Calculated properties

According to r²SCAN, WTiC [No. 157] has a mean atomic volume of 12.5 Å^3/atom.

At the SCAN+rVV10 level, TaZrSe$_2$Te$_2$ [No. 156] shows a mean atomic volume of 26.1 Å^3/atom.